Calculated properties

the reaction CH3OH* → CH3* + OH* on Ir(111) precovered with 2.5 Me-amd per nm², 1.61 nm² cell, Me-amd: N,N'-dimethylacetamidinate; rev-vdW-DF2 (remark: this method missed its lab check on clean surfaces' barriers; a lower path, on which other bonds change too, may exist; it binds differently on the clean surface; the clean surface's cell may differ in width); energy of the transition state less that on the clean surface, both relative to the gas -0.08 eV
HCOOH* decomposition to HCOO* + H* over Mo(110) in the presence of coadsorbed ethylcyclopentadienyl (EtCp) at 2.3 nm⁻², simulation cell of 1.75 nm² in the surface plane; r2SCAN+rVV10//rev-vdW-DF2 (remark: the same calculation in rev-vdW-DF2 missed its lab check on clean surfaces' barriers; the clean surface's cell may differ in width); energy of the transition state less that on the clean surface, both relative to the gas 0.03 eV
the reaction Rh(C2H4)2(acac)* → Rh(C2H4)2* + acac* on Rh(111) precovered with 5.7 NH per nm², 1.57 nm² cell, acac: acetylacetonate; optB88-vdW//rev-vdW-DF2 (remark: the same calculation in rev-vdW-DF2 missed its lab check on clean surfaces' barriers; the barrier may be far too high, as the path may not begin at the reactant's lowest pose; it binds differently on the clean surface); energy of the transition state less that on the clean surface, both relative to the gas 1.78 eV
decomposition of adsorbed SiH3CH3 to adsorbed SiH2CH3 and adsorbed H on silicon-terminated C54 TiSi2(111) with 8.8 preadsorbed bromine atoms per square nanometer, simulation cell of 1.36 nm² in the surface plane; r2SCAN+rVV10//rev-vdW-DF2 (remark: the same calculation in rev-vdW-DF2 missed its lab check on clean surfaces' barriers; the layer has a lower arrangement that the search missed; the surface itself rearranges; the search may have missed a lower arrangement of the layer; may include a further rebuilding of the surface; the layer is metastable; it binds differently on the clean surface; the clean surface's value is doubtful); energy of the transition state less that on the clean surface, both relative to the gas 1.23 eV